Computed values

Cs₂EuCl₄ in I4/mmm; r²SCAN+rVV10; Eu NQCC (absolute value): 38.1 MHz; highest NQR transition frequency for Eu: 11.4 MHz
PdBiSb in Pmn2₁; r²SCAN+rVV10; Bi NQCC (absolute value): 156 MHz; highest NQR transition frequency for Bi: 25.8 MHz; EFG Vzz (Sb): 7.19 ×10²¹ V/m²; asymmetry parameter of the electric field gradient at Sb: 0.40; Sb NQCC (absolute value): 94.4 MHz; highest NQR transition frequency for Sb: 27.5 MHz
KLiY₂Te₄ in Cmcm; r²SCAN+rVV10; Li NQCC (absolute value): 0.052 MHz; highest NQR transition frequency for Li: 0.030 MHz; EFG Vzz (Y): -1.34 ×10²¹ V/m²; asymmetry parameter of the electric field gradient at Y: 0.60
Ti₆BAs₂ in P-62m; DFT-r2SCAN; As NQCC (absolute value): 5.74 MHz; highest NQR transition frequency for As: 2.87 MHz